Calculated properties

orthorhombic CuGa2PtSr in Cmme, germanium substitutional on gallium (5-fold site), 1/12 substitution by PBEsol → DOS within ~0.4 eV of E_F 0.468 states/eV per atom
monoclinic PtSSe2Y4 in P2/m by N12 → DOS within ~0.4 eV of E_F 0.554 states/eV per atom
tetragonal Ge2IrLaSi in I4mm by rev-vdW-DF2 → DOS within ~0.4 eV of E_F 0.313 states/eV per atom
CrB-type yttrium monosilicide by HISS → DOS within ~0.4 eV of E_F 0.398 states/eV per atom
CaFeGe2O6 in C2/c by r2SCAN (remark: doubtful) → DOS within ~0.4 eV of E_F 0.167 states/eV per atom
orthorhombic AgLa4Pd3 in Pmm2, lithium substitutional on palladium (site 1 of 3), 1/12 substitution by r2SCAN+SOC → DOS within ~0.4 eV of E_F 0.817 states/eV per atom
tetragonal ordered Ba0.5Sr0.25Ca0.25 in P4mm, neutral antisite barium on the strontium sublattice, cell size N_atoms = 32 by PBEsol → DOS within ~0.4 eV of E_F 1.388 states/eV per atom
rhombohedral In4Pt3 in R-3m by HSE06 → DOS within ~0.4 eV of E_F 0.340 states/eV per atom
hexagonal BCuPd3Sr in P6/mmm, silver substitutional on palladium, 1/18 substitution by HSE06 → DOS within ~0.4 eV of E_F 0.264 states/eV per atom
tetragonal In6Rh in P4/mmm, zinc substitutional on indium (site 1 of 3), 8.33% Zn-doped by r2SCAN → DOS within ~0.4 eV of E_F 0.378 states/eV per atom
trigonal HfPd2Te6 in P-3m1 by rVV10 → DOS within ~0.4 eV of E_F 0.528 states/eV per atom
orthorhombic Ge5NaSi in Cmc21 by r2SCAN → DOS within ~0.4 eV of E_F 0.249 states/eV per atom, highest phonon frequency at q = 0 for the cell used in the calculation 367.8 cm-1
monoclinic C4Fe3LuMnSc in C2 by SOGGA11 → DOS within ~0.4 eV of E_F 0.628 states/eV per atom, formation energy referenced to the F222 phases of LuScMn4C4 and LuScFe4C4 -3.031 meV atom⁻¹
LaNiCu2 in R3m, neutral Cu-on-Ni antisite, 32-atom cell by PBEsol → DOS within ~0.4 eV of E_F 0.588 states/eV per atom
tetragonal Ru4Sn4Sr3 in I-42m, neutral vacancy on the ruthenium sublattice, cell size N_atoms = 33 by r2SCAN+SOC → DOS within ~0.4 eV of E_F 0.626 states/eV per atom
AgP2S6V, neutral vacancy on the sulfur sublattice (site 1 of 3) in a sheet, cell size N_atoms = 20 by r2SCAN (remark: not the ground state) → DOS within ~0.4 eV of E_F 0.181 states/eV per atom, spin polarization near E_F 72.80 %, total spin moment m_s of the cell 4 μB, highest spin moment of any atom 1.887 μB
tetragonal Al3Co4Ti in I4/mmm, neutral antisite aluminum on the titanium sublattice, cell size N_atoms = 32 by PBEsol → DOS within ~0.4 eV of E_F 0.595 states/eV per atom, spin polarization near E_F 15.52 %, total spin moment m_s of the cell 2.916 μB, highest spin moment of any atom 0.222 μB
orthorhombic As2NiPdY2 in Pmc21 by LAK → DOS within ~0.4 eV of E_F 0.355 states/eV per atom
orthorhombic LaPd2Sb2 in Cmme, hafnium substitutional on lanthanum, 1/6 substitution by rev-vdW-DF2 → DOS within ~0.4 eV of E_F 0.402 states/eV per atom
tetragonal MgPd12Zr3 in P4/mmm, neutral antisite magnesium on the palladium sublattice (site 3 of 5), cell size N_atoms = 32 by r2SCAN → DOS within ~0.4 eV of E_F 0.171 states/eV per atom
orthorhombic PbO2 (lead(IV) oxide) in Pnma, hafnium substitutional on lead, 1/8 substitution by LDA (remark: doubtful: the average over energy may be far from the value at the Fermi level itself, and can even change the other way) → DOS within ~0.4 eV of E_F 0.410 states/eV per atom
SrPuO4 in R-3m, neutral O vacancy (10-fold site), 24-atom cell by N12 (remark: doubtful) → DOS within ~0.4 eV of E_F 0.529 states/eV per atom, spin polarization near E_F 100 %
hexagonal CrMo2N4W in P-6m2, neutral vacancy on the tungsten sublattice, cell size N_atoms = 32 by BEEF-vdW → DOS within ~0.4 eV of E_F 0.529 states/eV per atom
orthorhombic C2InV5 in Immm by vdW-DF2 → DOS within ~0.4 eV of E_F 0.745 states/eV per atom
tetragonal GeMg2Sc in P4/mmm, neutral vacancy on the scandium sublattice, cell size N_atoms = 32 by HSE06 → DOS within ~0.4 eV of E_F 0.252 states/eV per atom
hexagonal tungsten carbide, ruthenium substitutional on tungsten, 1/18 substitution by r2SCAN+D3(BJ)-ATM+SOC → DOS within ~0.4 eV of E_F 0.120 states/eV per atom
tetragonal CuNbRu2 in P4/mmm, neutral vacancy on the ruthenium sublattice, cell size N_atoms = 32 by r2SCAN+SOC → DOS within ~0.4 eV of E_F 0.827 states/eV per atom
rhombohedral ordered ScSe0.5S0.5 in R3m, neutral vacancy on the scandium sublattice (site 2 of 2), cell size N_atoms = 52 by HSE06 (remark: doubtful: the average over energy may be far from the value at the Fermi level itself, and can even change the other way) → DOS within ~0.4 eV of E_F 0.245 states/eV per atom
tetragonal GeHf2 in I4/mcm, ruthenium substitutional on hafnium, 1/16 substitution by LDA → DOS within ~0.4 eV of E_F 0.520 states/eV per atom
ScCo2C in P6222, neutral C vacancy, 36-atom cell by r2SCAN (remark: doubtful) → DOS within ~0.4 eV of E_F 0.561 states/eV per atom, spin polarization near E_F -32.19 %, total spin moment m_s of the cell 10.44 μB, highest spin moment of any atom 1.573 μB
monoclinic Ba2Pt3 in C2/c, neutral vacancy on the platinum sublattice (site 2 of 2), cell size N_atoms = 30 by HISS → DOS within ~0.4 eV of E_F 0.250 states/eV per atom
tetragonal Cd2Ge2Sr in I4/mmm by LDA → DOS within ~0.4 eV of E_F 0.354 states/eV per atom